Computed values

indium sulfide InS, sheet; vdW-DF-cx; calculated band gap: 2.0 eV
Zn4TeSeS2 (Cm), 1 + 1 superlattice; SevenNet-l3i5 (machine-learned potential); Θ_D (elastic): 243.0 K
ordered Hf0.5Ti0.5O2 (I-4m2, no. 119), superlattice with 1/1 periodicity; LDA; volumetric mass density: 6.535 g cm⁻³; average nearest-neighbour interatomic distance: 1.963 angstrom; lattice parameter a: 3.850 angstrom; lattice constant c: 9.955 angstrom; mean interatomic distance between titanium and its 6 nearest neighbouring atoms: 1.958 angstrom; mean interatomic distance between hafnium and its 6 nearest neighbouring atoms: 2.039 angstrom [experimental value: Hf0.5Ti0.5O2 (Pbcn): density 7.21 g/cm³]
tungsten sulfide WS2, sheet; PBE+D3(BJ); E_f: -0.8 eV atom⁻¹
ordered AlSe0.5S0.5, sheet, bilayer, 0° twist, Se at the hollow site; PBE+D3(BJ); adhesion energy between the two layers: 0.273 J/m2
gamma-TiAl (P4/mmm), 1 + 1 superlattice; PET-OMAD-S (machine-learned potential); mean atomic volume: 16 Å³/atom
ordered Zn0.5Hg0.5S (Pmn21, no. 31); PBEsol; volumetric mass density: 6.196 g cm⁻³; average nearest-neighbour interatomic distance: 2.374 angstrom; lattice parameter a: 3.940 angstrom; cell parameter along the b axis: 6.948 angstrom; lattice constant c: 6.463 angstrom; mean interatomic distance between zinc and its 4 nearest neighbouring atoms: 2.345 angstrom
cubic perovskite CsHgF3; HSE06@PBE; calculated band gap: 2.6 eV